* Ni3Cu4Zn [C2/m], (31-1) surface: RPBE nitrogen adsorption energy calculated with the RPBE functional 0.47 eV
* Ni₈Co₃(113) [C2/m]: RPBE nitrogen adsorption energy calculated with the RPBE functional 0.02 eV
* antiperovskite AlLa₃N(100): RPBE nitrogen adsorption energy calculated with the RPBE functional -1.78 eV
* CoMnGe(0001) [P6₃mc]: RPBE nitrogen adsorption energy calculated with the RPBE functional 0.00 eV
* tau-MnAl [P4/mmm], (101) surface: RPBE nitrogen adsorption energy calculated with the RPBE functional -0.45 eV
* Ni₆Pr₃Si₂(110) [Im-3m]: RPBE nitrogen adsorption energy calculated with the RPBE functional -1.35 eV
* Ag₂BaGe₂ [I4/mmm]: RPBE nitrogen adsorption energy calculated with the RPBE functional 0.66 eV
* AlTa₄C₃ MAX phase(10-10): RPBE nitrogen adsorption energy calculated with the RPBE functional -1.41 eV